Simulation summary

Fe2 Sc1 V1 in P4/mmm was studied in r2SCAN, where its unit cell dimension a equals 2.933 Å, its length of lattice vector c equals 6.084 Å, its ρ_calc equals 6.584 g/cm^3, its mean nearest-neighbour distance equals 2.522 Å and its smallest interatomic separation equals 2.467 Å.